AgScSe2 (P212121) was studied in r²SCAN, where its average second-order on-site IFC of Ag atoms equals 39 N/m, its average second-order on-site IFC of Sc atoms equals 94 N/m and its average second-order on-site IFC of Se atoms equals 101 N/m.
Ba2MgAs2 (No. 36) was studied in r²SCAN+rVV10, where its average second-order on-site IFC of Ba atoms equals 69 N/m, its average second-order on-site IFC of Mg atoms equals 70 N/m and its average second-order on-site IFC of As atoms equals 80 N/m.
Within r²SCAN+rVV10, C4H16B2N2 (No. 2) is found to have an average second-order on-site IFC of C atoms of 850 N/m, an average second-order on-site IFC of H atoms of 209 N/m, an average second-order on-site IFC of B atoms of 516 N/m and an average second-order on-site IFC of N atoms of 683 N/m.
NiGaCr4Se8 (No. 216) was studied in r²SCAN, where its average second-order on-site IFC of Ni atoms equals 101 N/m, its average second-order on-site IFC of Ga atoms equals 135 N/m, its average second-order on-site IFC of Cr atoms equals 163 N/m and its average second-order on-site IFC of Se atoms equals 141 N/m.
ordered Hg0.5Zn0.5Te (No. 115) was studied in r²SCAN+rVV10, where its average second-order on-site IFC of Hg atoms equals 68 N/m, its average second-order on-site IFC of Zn atoms equals 79 N/m and its average second-order on-site IFC of Te atoms equals 114 N/m.
Ca4PdO6 (No. 167) was studied in r²SCAN, where its average second-order on-site IFC of Ca atoms equals 132 N/m, its average second-order on-site IFC of Pd atoms equals 624 N/m and its average second-order on-site IFC of O atoms equals 164 N/m.
Sr2GaSbO6 (I4/m) was studied in r²SCAN, where its average second-order on-site IFC of Sr atoms equals 115 N/m, its average second-order on-site IFC of Ga atoms equals 243 N/m, its average second-order on-site IFC of Sb atoms equals 617 N/m and its average second-order on-site IFC of O atoms equals 192 N/m.
KZnSb (No. 194) was studied in r²SCAN+rVV10, where its average second-order on-site IFC of K atoms equals 27 N/m, its average second-order on-site IFC of Zn atoms equals 87 N/m and its average second-order on-site IFC of Sb atoms equals 109 N/m.
KZnP (No. 194) was studied in r²SCAN, where its average second-order on-site IFC of K atoms equals 33 N/m, its average second-order on-site IFC of Zn atoms equals 111 N/m and its average second-order on-site IFC of P atoms equals 132 N/m.
Within r²SCAN+rVV10, BiAlBr6 (No. 2) is found to have an average second-order on-site IFC of Bi atoms of 114 N/m, an average second-order on-site IFC of Al atoms of 206 N/m and an average second-order on-site IFC of Br atoms of 74 N/m.
Within r²SCAN+U, MgFe2SnO6 (No. 146) is found to have an average second-order on-site IFC of Mg atoms of 157 N/m, an average second-order on-site IFC of Fe atoms of 250 N/m, an average second-order on-site IFC of Sn atoms of 422 N/m and an average second-order on-site IFC of O atoms of 208 N/m.
ordered Cd0.5Zn0.5SiAs2 (No. 82) was studied in r²SCAN, where its average second-order on-site IFC of Cd atoms equals 105 N/m, its average second-order on-site IFC of Zn atoms equals 92 N/m, its average second-order on-site IFC of Si atoms equals 204 N/m and its average second-order on-site IFC of As atoms equals 175 N/m.
Within r²SCAN+rVV10, CoV2S6 (No. 12) is found to have an average second-order on-site IFC of Co atoms of 203 N/m, an average second-order on-site IFC of V atoms of 253 N/m and an average second-order on-site IFC of S atoms of 154 N/m.
HAsTeO5 (No. 14) was studied in r²SCAN+rVV10, where its average second-order on-site IFC of H atoms equals 194 N/m, its average second-order on-site IFC of As atoms equals 761 N/m, its average second-order on-site IFC of Te atoms equals 366 N/m and its average second-order on-site IFC of O atoms equals 275 N/m.
LiI (Fm-3m) was studied in r²SCAN+rVV10, where its average second-order on-site IFC of Li atoms equals 15 N/m and its average second-order on-site IFC of I atoms equals 37 N/m.
Within r²SCAN, SrZnB2O5 (No. 5) is found to have an average second-order on-site IFC of Sr atoms of 102 N/m, an average second-order on-site IFC of Zn atoms of 196 N/m, an average second-order on-site IFC of B atoms of 635 N/m and an average second-order on-site IFC of O atoms of 350 N/m.
Within r²SCAN+rVV10, CsErCdTe3 (No. 63) is found to have an average second-order on-site IFC of Cs atoms of 24 N/m, an average second-order on-site IFC of Er atoms of 85 N/m, an average second-order on-site IFC of Cd atoms of 85 N/m and an average second-order on-site IFC of Te atoms of 83 N/m.
Sr2GdMoO6 (P21/c) was studied in r²SCAN+U, where its average second-order on-site IFC of Sr atoms equals 104 N/m, its average second-order on-site IFC of Gd atoms equals 245 N/m, its average second-order on-site IFC of Mo atoms equals 461 N/m and its average second-order on-site IFC of O atoms equals 160 N/m.
Mg2ZnAs2 (No. 156) was studied in r²SCAN, where its average second-order on-site IFC of Mg atoms equals 72 N/m, its average second-order on-site IFC of Zn atoms equals 71 N/m and its average second-order on-site IFC of As atoms equals 116 N/m.
tribasic barium phosphate (No. 166) was studied in r²SCAN, where its average second-order on-site IFC of Ba atoms equals 104 N/m, its average second-order on-site IFC of P atoms equals 983 N/m and its average second-order on-site IFC of O atoms equals 300 N/m.
Mg2Ge3O8 (No. 12) was studied in r²SCAN, where its average second-order on-site IFC of Mg atoms equals 162 N/m, its average second-order on-site IFC of Ge atoms equals 463 N/m and its average second-order on-site IFC of O atoms equals 266 N/m.
Within r²SCAN, AgCuVO4 (No. 82) is found to have an average second-order on-site IFC of Ag atoms of 57 N/m, an average second-order on-site IFC of Cu atoms of 180 N/m, an average second-order on-site IFC of V atoms of 682 N/m and an average second-order on-site IFC of O atoms of 218 N/m.
Within r²SCAN+rVV10, ordered Hg0.75Cd0.25S (No. 121) is found to have an average second-order on-site IFC of Hg atoms of 68 N/m, an average second-order on-site IFC of Cd atoms of 95 N/m and an average second-order on-site IFC of S atoms of 118 N/m.
RbLiZn2O3 (P42/mnm) was studied in r²SCAN, where its average second-order on-site IFC of Rb atoms equals 53 N/m, its average second-order on-site IFC of Li atoms equals 101 N/m, its average second-order on-site IFC of Zn atoms equals 172 N/m and its average second-order on-site IFC of O atoms equals 162 N/m.
Within r²SCAN, CuInHfS4 (Imma) is found to have an average second-order on-site IFC of Cu atoms of 55 N/m, an average second-order on-site IFC of In atoms of 123 N/m, an average second-order on-site IFC of Hf atoms of 154 N/m and an average second-order on-site IFC of S atoms of 131 N/m.
Ca3BiO3Cl3 (No. 62) was studied in r²SCAN, where its average second-order on-site IFC of Ca atoms equals 106 N/m, its average second-order on-site IFC of Bi atoms equals 308 N/m, its average second-order on-site IFC of O atoms equals 169 N/m and its average second-order on-site IFC of Cl atoms equals 49 N/m.
Within r²SCAN, LaMg2NbN4 (No. 31) is found to have an average second-order on-site IFC of La atoms of 187 N/m, an average second-order on-site IFC of Mg atoms of 151 N/m, an average second-order on-site IFC of Nb atoms of 571 N/m and an average second-order on-site IFC of N atoms of 221 N/m.
Within r²SCAN, BaNd2O4 (No. 62) is found to have an average second-order on-site IFC of Ba atoms of 100 N/m, an average second-order on-site IFC of Nd atoms of 210 N/m and an average second-order on-site IFC of O atoms of 116 N/m.
Within r²SCAN, Sr2PN3 (No. 64) is found to have an average second-order on-site IFC of Sr atoms of 126 N/m, an average second-order on-site IFC of P atoms of 630 N/m and an average second-order on-site IFC of N atoms of 278 N/m.
Within r²SCAN+rVV10, BaAu2SiSe4 (No. 23) is found to have an average second-order on-site IFC of Ba atoms of 44 N/m, an average second-order on-site IFC of Au atoms of 103 N/m, an average second-order on-site IFC of Si atoms of 234 N/m and an average second-order on-site IFC of Se atoms of 133 N/m.
Within r²SCAN+U, Ni3(AsO4)2 (P-1) is found to have an average second-order on-site IFC of Ni atoms of 184 N/m, an average second-order on-site IFC of As atoms of 734 N/m and an average second-order on-site IFC of O atoms of 268 N/m.
Within r²SCAN, ScGa(BO3)2 (No. 148) is found to have an average second-order on-site IFC of Sc atoms of 232 N/m, an average second-order on-site IFC of Ga atoms of 259 N/m, an average second-order on-site IFC of B atoms of 620 N/m and an average second-order on-site IFC of O atoms of 346 N/m.